Computed values

We ran SOGGA on In4P2BiSb (P3m1) and found that its bulk modulus B is 50 GPa. We ran PET-OMat-S (machine-learned potential) on monoclinic Ni<sub>2</sub>Pd<sub>2</sub>V (No. 12) and found that its bulk modulus B is 182 GPa.